r2SCAN meta-GGA predicts that a neutral palladium vacancy defect in Tl3Pd5 [C2/c] has a vacancy-induced change in total magnetic moment of 0.00 Bohr magnetons.
r2SCAN+rVV10 gives a neutral tellurium vacancy defect in BiTm16Te26 [C2/m] (remark: 4f moments left out) a vacancy-induced change in total magnetic moment of 0.00 Bohr magnetons.
r2SCAN meta-GGA predicts that a neutral nitrogen vacancy defect in Zr8O3N [C2/m] has a vacancy-induced change in total magnetic moment of 0.00 Bohr magnetons.
r2SCAN meta-GGA gives a neutral niobium vacancy defect in OsNb2B2 [P4/mnc] a vacancy-induced change in total magnetic moment of 0.00 Bohr magnetons.
r2SCAN meta-GGA gives a neutral copper vacancy defect in GaAu3CuY3CaSi3 [P63/mmc] a vacancy-induced change in total magnetic moment of 0.00 Bohr magnetons.
r2SCAN meta-GGA gives a neutral oxygen vacancy defect in Ti15PtO32 [P1] a vacancy-induced change in total magnetic moment of 0.00 Bohr magnetons.
r2SCAN+rVV10 predicts that a neutral cadmium vacancy defect in InCd2CuSe4 [I-42m] has a vacancy-induced change in total magnetic moment of 0.00 Bohr magnetons.
r2SCAN+rVV10 predicts that a neutral sulfur vacancy defect in BiSbS3 [Pnma] has a vacancy-induced change in total magnetic moment of 0.00 Bohr magnetons.
r2SCAN+rVV10 gives a neutral oxygen vacancy defect in Ni4Cu3BiO12 [Im-3] a vacancy-induced change in total magnetic moment of 0.00 Bohr magnetons.
r2SCAN meta-GGA predicts that a neutral Y vacancy in Y2CoOs3Si4 [P42/mcm] has a vacancy-induced change in total magnetic moment of 0.00 Bohr magnetons.
r2SCAN meta-GGA gives a neutral Nb vacancy in Nb49Ge23 [Pm] a vacancy-induced change in total magnetic moment of 0.00 Bohr magnetons.
r2SCAN meta-GGA gives a neutral carbon vacancy defect in Cr2Y2C3 [C2/m] a vacancy-induced change in total magnetic moment of 0.01 Bohr magnetons.